cubic Rh (space group Fm-3m), (111) cleavage through a layer of substitutional V on Rh sites, V coverage 4.0 atoms nm⁻² or 1 per 4 primitive 1×1 cells, no net cell charge, cleavage through a 2.19 Å interlayer gap by r²SCAN+rVV10 on r²SCAN geometries (remark: the same calculation in r2SCAN missed its lab check; r2SCAN probably overstates the clean faces' magnetism) → change in the relaxed work of separation per V atom (its segregation energy from the crystal to the new surface, negative if it embrittles) 0.38 eV, relative change in the relaxed work of separation (from the pure crystal's) 4.6 %